Simulation summary

PET-OMat-S (machine-learned potential) predicts that Zr2VCo3Si3 (Amm2, no. 38) (remark: without LO-TO splitting) has a highest Γ-point phonon frequency of 411 cm⁻¹.